DFT results

compound, space group, method, result
RbAgHgBr₅, C2/c, r2SCAN+rVV10, avg. Bader charge (Rb) 0.86 e; avg. Bader charge (Ag) 0.66 e; avg. Bader charge (Hg) 0.70 e; avg. Bader charge (Br) -0.44 e
Cu2NiSe3, Cc, r2SCAN meta-GGA, avg. Bader charge (Cu) 0.49 e; avg. Bader charge (Ni) 0.53 e; avg. Bader charge (Se) -0.50 e
ScRh₂Ge, Cmcm, r2SCAN meta-GGA, avg. Bader charge (Sc) 1.61 e; avg. Bader charge (Rh) -0.86 e; avg. Bader charge (Ge) 0.11 e
C₄H₂CuN₂O₂, C2/c, r2SCAN+rVV10, avg. Bader charge (Cu) 1.18 e; avg. Bader charge (C) 0.63 e; avg. Bader charge (O) -1.21 e; avg. Bader charge (N) -0.77 e; avg. Bader charge (H) 0.13 e